First-principles data

[DFT-r2SCAN] yttrium rhodium silicide Y₂Rh₂Si₃ (Cmcm, #63): Fermi-level density of states = 0.49 per eV per atom
[DFT-r2SCAN] Y2V2Ge2C (I4/mmm): Fermi-level density of states = 0.55 per eV per atom
[DFT-r2SCAN] yttrium manganese carbide Y₂MnC₄ (P-1, #2): Fermi-level density of states = 0.26 per eV per atom
[r2SCAN+U] Ag3CuPd3O8 (C2/m): Fermi-level density of states = 0.21 per eV per atom
[r2SCAN+rVV10] ZrAt₂Cl (Cmcm, #63): Fermi-level density of states = 0.22 per eV per atom
[DFT-r2SCAN] Y₃Rh₂In₄ intermetallic (P-6, #174): Fermi-level density of states = 0.55 per eV per atom
[r2SCAN+rVV10] Ba₄Au₂Bi₅ intermetallic (P2/m, #10): Fermi-level density of states = 0.34 per eV per atom
[DFT-r2SCAN] In₂Ga₇Sn intermetallic (Cmmm, #65): Fermi-level density of states = 0.39 per eV per atom
[DFT-r2SCAN] BaAg₂ZnIn intermetallic (Imm2, #44): Fermi-level density of states = 0.46 per eV per atom
[DFT-r2SCAN] calcium nickel silicide Ca₂Ni₅Si₄ (Fmmm, #69): Fermi-level density of states = 0.61 per eV per atom
[DFT-r2SCAN] Mg₅Pt₄Zn₄ intermetallic (I4/m, #87): Fermi-level density of states = 0.27 per eV per atom
[DFT-r2SCAN] Ca₂Pt₂ZnIn₃ intermetallic (Cm, #8): Fermi-level density of states = 0.42 per eV per atom
[r2SCAN+rVV10] sodium thallium telluride NaTlTe₂ (P-6m2, #187): Fermi-level density of states = 0.013 per eV per atom
[DFT-r2SCAN] lanthanum scandium nickel phosphide LaScNi₂P₂ (P-3m1, #164): Fermi-level density of states = 0.34 per eV per atom
[DFT-r2SCAN] ScZn₂Al₂ intermetallic (I4/mmm, #139): Fermi-level density of states = 0.26 per eV per atom
[DFT-r2SCAN] ordered ScGa₀.₅Al₀.₅ (P4/mmm, #123): Fermi-level density of states = 0.39 per eV per atom
[DFT-r2SCAN] Pt₂MnIn intermetallic (I4/mmm, #139): Fermi-level density of states = 0.30 per eV per atom
[DFT-r2SCAN] rhodium bismuth sulfide Rh₇Bi₄S₄ (C2/m, #12): Fermi-level density of states = 0.51 per eV per atom
[DFT-r2SCAN] MnCo6In5 (Cmmm): Fermi-level density of states = 0.49 per eV per atom
[DFT-r2SCAN] CsCl-type TiRe: Fermi-level density of states = 0.71 per eV per atom
[r2SCAN+U+rVV10] thallium copper palladium bromide Tl₃Cu₂PdBr₈ (P-3m1, #164): Fermi-level density of states = 0.25 per eV per atom
[DFT-r2SCAN] Sc₂Co₃Cu intermetallic (R-3m, #166): Fermi-level density of states = 0.54 per eV per atom
[DFT-r2SCAN] Sr2AuSn3 (Fmmm): Fermi-level density of states = 0.24 per eV per atom
[DFT-r2SCAN] PdPtZn2 (P4/mmm): Fermi-level density of states = 0.19 per eV per atom